Simulation summary

Task: estimate the HSE06 with spin-orbit coupling where it matters, at 300 K result for AgGa2AsSe2 (space group Cc) (carriers: holes).
Answer: HSE06 density-of-states hole mass mdh 0.69 mₑ

Q: What does HSE06 with spin-orbit coupling where it matters, at 300 K give for SnMgAg₂SeS₃ (space group Cm)?
A: The HSE06 density-of-states hole mass mdh is 1.38 mₑ.

Task: estimate the HSE06 with spin-orbit coupling where it matters, at 300 K result for stannite ZnCu₂SiTe₄ (space group I4̄2m).
Answer: HSE06 density-of-states hole mass mdh 0.42 mₑ

Q: What does HSE06 with spin-orbit coupling where it matters, at 300 K give for petzite AuAg₃Te₂?
A: The HSE06 density-of-states hole mass mdh is 4.97 mₑ.

Q: What does HSE06 with spin-orbit coupling where it matters, at 300 K give for the lead erbium copper selenide PbErCuSe₃ (space group Pnma) (remark: without spin-orbit coupling)?
A: The HSE06 density-of-states hole mass mdh is 2.00 mₑ.

Q: What does HSE06 with spin-orbit coupling where it matters, at 300 K give for BaS3 (space group P-421m)?
A: The HSE06 density-of-states hole mass mdh is 1.54 mₑ.

Task: estimate the HSE06 with spin-orbit coupling where it matters, at 300 K result for the hafnium telluride HfTe₄ (space group P2₁/m) (carriers: holes).
Answer: HSE06 density-of-states hole mass mdh 0.37 mₑ

Q: What does HSE06 with spin-orbit coupling where it matters, at 300 K give for Sn₂Cd₂As₃P (space group C2)?
A: The HSE06 density-of-states hole mass mdh is 0.32 mₑ.

Q: What does HSE06 with spin-orbit coupling where it matters, at 300 K give for In3Al8BiP12 (space group P1) (carriers: holes)?
A: The HSE06 density-of-states hole mass mdh is 0.80 mₑ.

Task: estimate the HSE06 with spin-orbit coupling where it matters, at 300 K result for Be₂Ge₂AsP₃ (space group C2).
Answer: HSE06 density-of-states hole mass mdh 0.43 mₑ

Q: What does HSE06 with spin-orbit coupling where it matters, at 300 K give for RhSbSe (space group P213)?
A: The HSE06 density-of-states hole mass mdh is 1.15 mₑ.

Task: estimate the HSE06 with spin-orbit coupling where it matters, at 300 K result for Cd5TeS4 (space group I-4m2).
Answer: HSE06 density-of-states hole mass mdh 0.93 mₑ

Q: What does HSE06 with spin-orbit coupling where it matters, at 300 K give for GeTe₂ (space group I4̄2d)?
A: The HSE06 density-of-states hole mass mdh is 0.40 mₑ.

Task: estimate the HSE06 with spin-orbit coupling where it matters, at 300 K result for chalcopyrite AlCuTe₂.
Answer: HSE06 density-of-states hole mass mdh 0.53 mₑ

Q: What does HSE06 with spin-orbit coupling where it matters, at 300 K give for chalcopyrite ZnSiAs₂?
A: The HSE06 density-of-states hole mass mdh is 0.34 mₑ.

Q: What does HSE06 with spin-orbit coupling where it matters, at 300 K give for MgAg₂GeO₄ (space group I4̄)?
A: The HSE06 density-of-states hole mass mdh is 8.64 mₑ.

Task: estimate the HSE06 with spin-orbit coupling where it matters, at 300 K result for GaZnPS (space group R3m).
Answer: HSE06 density-of-states hole mass mdh 0.63 mₑ

Task: estimate the HSE06 with spin-orbit coupling where it matters, at 300 K result for the cadmium zinc telluride Cd₂ZnTe₃ (space group Cc).
Answer: HSE06 density-of-states hole mass mdh 0.64 mₑ

Q: What does HSE06 with spin-orbit coupling where it matters, at 300 K give for the barium lanthanum copper selenide BaLaCuSe₃ (space group Pnma)?
A: The HSE06 density-of-states hole mass mdh is 1.09 mₑ.

Q: What does HSE06 with spin-orbit coupling where it matters, at 300 K give for AlSiTe (space group R3̄m)?
A: The HSE06 density-of-states hole mass mdh is 0.91 mₑ.

Q: What does HSE06 with spin-orbit coupling where it matters, at 300 K give for the praseodymium indium sulfide PrInS₂ (space group R3̄m) (remark: without spin-orbit coupling)?
A: The HSE06 density-of-states hole mass mdh is 0.30 mₑ.

Task: estimate the HSE06 with spin-orbit coupling where it matters, at 300 K result for CdBaAsF (space group P4/nmm).
Answer: HSE06 density-of-states hole mass mdh 1.07 mₑ

Task: estimate the HSE06 with spin-orbit coupling where it matters, at 300 K result for the mercury cadmium selenide HgCd₃Se₄ (space group P4̄3m).
Answer: HSE06 density-of-states hole mass mdh 1.00 mₑ

Q: What does HSE06 with spin-orbit coupling where it matters, at 300 K give for MgGa2SiN4 (space group Pmn21) (carriers: holes)?
A: The HSE06 density-of-states hole mass mdh is 1.15 mₑ.